{"compound": "AlBrS", "space_group": "C2/m", "method": "r²SCAN+rVV10", "electron effective mass [electron masses]": 0.54}
{"compound": "Pd3Sb", "space_group": "I4/mmm", "method": "r²SCAN", "reflectance (450 nm) [%]": 60, "reflectance (550 nm) [%]": 65, "reflectance (633 nm) [%]": 66, "reflectance (650 nm) [%]": 66}
{"compound": "Co6Ge6Yb", "space_group": "P6/mmm", "method": "r²SCAN", "sizes of spin moments (with spin-orbit coupling, Co) [μB]": 1.02, "net spin moment (with spin-orbit coupling) [μB per formula unit]": 0.06}
{"compound": "La2RhIr3P4", "space_group": "P-4m2", "system": "193Ir Mössbauer spectrum", "method": "r²SCAN", "mean isomer shift against Ir metal [mm/s]": 0.08}
{"compound": "FeZn2Zr3", "space_group": "P4/mmm", "method": "r²SCAN", "log moment slope with log volume": 2.69, "hydrostatic bulk modulus [GPa]": 111}
{"compound": "Ag5AuTe4", "space_group": "C2/m", "method": "r²SCAN+rVV10", "mean Bader charge (Ag) [e]": 0.20, "mean Bader charge (Au) [e]": -0.31, "mean Bader charge (Te) [e]": -0.17}
{"compound": "Ca2CoRhSn4", "space_group": "Amm2", "method": "r²SCAN", "log moment slope with log volume": 12.9, "hydrostatic bulk modulus [GPa]": 61.0}
{"compound": "CsMgNpTe3", "space_group": "Cmcm", "method": "r²SCAN+rVV10", "site moments (Np) [μB]": 3.86}
{"compound": "Ta5Zn", "space_group": "P4/mmm", "method": "r²SCAN", "reflectance (450 nm) [%]": 50, "reflectance (550 nm) [%]": 54, "reflectance (633 nm) [%]": 61, "reflectance (650 nm) [%]": 61}
{"compound": "B2Eu2FeO6", "space_group": "C2/m", "method": "r²SCAN+U", "electron mass (at 12° from the normal to the ab plane) [m_e]": 0.95, "electron mass (along b) [m_e]": 1.4, "electron mass (at 12° from a) [m_e]": 1.5}
{"compound": "Hf3Rh", "space_group": "P4/mmm", "method": "r²SCAN", "resistivity times mean free path along worst axis [×10⁻¹⁶ Ω m²]": 12.0}
{"compound": "O8PmRbSe2", "space_group": "P-3", "method": "HSE", "remark": "4f levels left out", "theoretical band gap [eV]": 6.1}
{"compound": "swedenborgite Be4NaO7Sb", "method": "r²SCAN", "electron mass (in the ab plane) [m_e]": 0.48, "electron mass (along c) [m_e]": 1.2}
{"compound": "MgPdPtZn", "space_group": "F-43m", "method": "r²SCAN", "mean Bader basin volume (Mg) [Å³]": 5.0, "mean Bader basin volume (Pd) [Å³]": 18.9, "mean Bader basin volume (Pt) [Å³]": 23.2, "mean Bader basin volume (Zn) [Å³]": 11.5}
{"compound": "Ca3Cu7Ga2", "space_group": "R-3m", "method": "r²SCAN", "plasma frequency [eV]": 3.78, "rms Fermi velocity [×10⁵ m/s]": 4.73, "resistivity times mean free path [×10⁻¹⁶ Ω m²]": 18.3, "lowest plasma frequency [eV]": 3.74, "highest plasma frequency [eV]": 3.85, "resistivity times mean free path along best axis [×10⁻¹⁶ Ω m²]": 17.5}
{"compound": "AuF6O3Ru2", "space_group": "Cm", "method": "HSE", "theoretical least direct gap [eV]": 2.12}